Simulation summary

We ran GGA-PBE on HgSO$_{4}$ (F$\bar{4}$3m, cubic) and found that its mean electron mass is 0.44 electron masses. We ran PW91+U on LaScO3 (P3m1) and found that its mean electron mass is 1.06 electron masses. When WMoO$_{6}$ (P2$_{1}$, monoclinic) is calculated with r²SCAN (remark: doubtful), the mean electron mass is 0.49 electron masses. When BaSrZrPbO6 (Pmmm) is calculated with GGA-PBE, the mean electron mass is 0.30 electron masses. We ran GGA-PBEsol on MgCd$_{2}$Zn$_{3}$O$_{6}$ (R3, rhombohedral) and found that its mean electron mass is 0.11 electron masses. We ran GGA-PBE on ScLuAlInO6 (R3) and found that its mean electron mass is 0.41 electron masses. When K5RbCl6 (C2/m) (+2.25% biaxial strain in the (100) plane, other dimensions held) is calculated with GGA-PBEsol, the mean electron mass is 0.44 electron masses. We ran PBEsol+D3(BJ) on CdB2I8 (P-3m1) (on the lattice of ZnB2I8) (remark: doubtful) and found that its mean electron mass is 1.01 electron masses.